Calculated properties

Neutral V<sub>Si</sub> (5-fold site) in GdAu<sub>2</sub>Si<sub>2</sub> in P4/nmm, No. 129 (30-atom cell, from the pure elements) was studied in DFT-r2SCAN (remark: doubtful: it includes the strain energy of another functional's geometry), where its formation energy equals 1.00 eV.
CaZnGe in P-6m2, No. 187 was studied in DFT-PBEsol, where its volume equals 21.3 Å³ per atom.
Neutral V<sub>Zn</sub> (next to 1 S) in HgZn<sub>4</sub>STe<sub>4</sub> in Cm, No. 8 (30-atom cell) was studied in DFT-HSE06, where its calculated widest gap near the Fermi level equals 1.435 eV and its calculated gap between filled and empty levels equals 0.000 eV.
Within DFT-r2SCAN, C<sub>N</sub> (next to 3 Al and 3 In) in Sc<sub>2</sub>InAlN<sub>4</sub> in R3m, No. 160 (1 in 16) is found to have a lattice constant a of 3.146 Å, a lattice constant c of 30.84 Å, a mean distance from the doped site to its 6 nearest neighbours of 2.232 Å and a change in volume per atom of 0.879 %.